r²SCAN + Boltzmann transport with electron-phonon scattering run on hexagonal titanium diboride (remark: this method missed its lab check) finished: ρ_ph along the a axis at 295 K = 6.08 μΩ-cm, electrical resistivity due to phonon scattering at 295 K, current along c = 7.73 μΩ-cm, phonon-limited resistivity 3/Tr(σ) at 295 K = 6.54 μΩ-cm, electron mean free path λ at 295 K, from the ρλ product and the phonon-limited resistivity = 34.4 nm
RPBE + Boltzmann transport with electron-phonon scattering run on cubic LuRh (Pm3̄m, #221) (remark: the same calculation in r2SCAN missed its lab check; may not be converged) finished: intrinsic (phonon-limited) resistivity ρ at 295 K = 3.87 μΩ-cm, electron mean free path λ at 295 K, from the ρλ product and the phonon-limited resistivity = 38.5 nm
r²SCAN with spin–orbit coupling + Boltzmann transport run on B2 RuGa (Pm3̄m, #221) (remark: the same calculation in r2SCAN missed its lab check) finished: intrinsic (phonon-limited) resistivity ρ at 295 K = 10.6 μΩ-cm, intrinsic (phonon-limited) resistivity ρ at 373 K = 13.6 μΩ-cm, intrinsic (phonon-limited) resistivity ρ at 673 K = 24.5 μΩ-cm
r²SCAN + Boltzmann transport run on o-ScRuSi (remark: this method missed its lab check; the mean free path is too short for Boltzmann transport to be reliable) finished: ρ_ph along the a axis at 295 K = 131 μΩ-cm, electron-phonon resistivity at 295 K along [010] = 45.1 μΩ-cm, electrical resistivity due to phonon scattering at 295 K, current along c = 68.6 μΩ-cm, orientationally averaged phonon-limited resistivity at 295 K = 67.6 μΩ-cm
PBEsol + Boltzmann transport run on Cu (Fm-3m) finished: intrinsic (phonon-limited) resistivity ρ at 295 K = 1.62 μΩ-cm, intrinsic (phonon-limited) resistivity ρ at 373 K = 2.09 μΩ-cm, intrinsic (phonon-limited) resistivity ρ at 673 K = 3.88 μΩ-cm
RPBE + Boltzmann transport run on h-Al₂Ti, in the setting with a < b (remark: the same calculation in r2SCAN missed its lab check) finished: ρ_ph along the a axis at 295 K = 14.9 μΩ-cm, electron-phonon resistivity at 295 K along [010] = 20.7 μΩ-cm, electrical resistivity due to phonon scattering at 295 K, current along c = 26.0 μΩ-cm, orientationally averaged phonon-limited resistivity at 295 K = 19.5 μΩ-cm
r²SCAN + Boltzmann transport run on hexagonal Al₅W (P6₃22, #182) (remark: this method missed its lab check) finished: ρ_ph along the a axis at 295 K = 9.66 μΩ-cm, electrical resistivity due to phonon scattering at 295 K, current along c = 13.8 μΩ-cm, orientationally averaged phonon-limited resistivity at 295 K = 10.7 μΩ-cm
r²SCAN + Boltzmann transport with electron-phonon scattering run on B2 YAl (remark: this method missed its lab check; the phonons aren't converged) finished: intrinsic (phonon-limited) resistivity ρ at 295 K = 22.2 μΩ-cm, electron mean free path λ at 295 K, from the ρλ product and the phonon-limited resistivity = 10.3 nm